According to DFT-LDA, RbKMoCl4Br2 (space group C2) (remark: doubtful: it includes the strain energy of another functional's geometry) has an E_form of -1.5 eV/atom.
According to PET-OMAD-S (machine-learned potential), Ga2Pd6Sc (space group No. 12) has an E_form of -0.7 eV/atom.
According to TPSS, Na3PS4 (space group No. 31) (remark: doubtful: it includes the strain energy of another functional's geometry) has an E_form of -0.9 eV/atom.
According to PBEsol+D3(BJ), MgCsBr3 (space group No. 194) has an E_form of -2.1 eV/atom.
At the MACE-MPA-0 (machine-learned potential) level, Ta2SrBa3O9 (space group No. 164) shows an E_form of -3.1 eV/atom.
At the PET-OMat-S (machine-learned potential) level, CuNi8Co4 (space group No. 12) shows an E_form of 0.0 eV/atom.
At the r2SCAN+D3(BJ) level, ordered TaW0.2Mo0.8 (space group No. 123) shows an E_form of -0.2 eV/atom.
According to r2SCAN meta-GGA, Al3MoTi2 (space group No. 65) has an E_form of -0.4 eV/atom.
According to DFT (PBEsol), Mn4NiCo3 (space group No. 229) has an E_form of 0.0 eV/atom.
At the DFT (PBEsol) level, PdMnS2 (space group No. 166) (remark: doubtful: it relaxed to a cell whose proportions differ from the given one's by over 8%) shows an E_form of -0.5 eV/atom.
According to SevenNet-0 (machine-learned potential), TiCsTeSe (space group No. 9) has an E_form of -1.1 eV/atom.
According to HSE06 hybrid DFT, HfCu2S2Se (space group No. 12) has an E_form of -1.0 eV/atom.
According to vdW-DF-C09, In3Al2GaP6 (space group Cm) (remark: doubtful: it includes the strain energy of another functional's geometry) has an E_form of -0.3 eV/atom.
According to PET-MAD-S 1.6 (machine-learned potential), Zn2AgPd (space group No. 123) has an E_form of -0.3 eV/atom.
At the HSE06 hybrid DFT level, Y2Te3 (space group No. 70) shows an E_form of -1.7 eV/atom.
At the mBEEF level, a free-standing 2D crystal of PdLi2I6 (space group No. 162) (1-layer) (remark: doubtful: it includes the strain energy of another functional's geometry) shows an E_form of -0.8 eV/atom.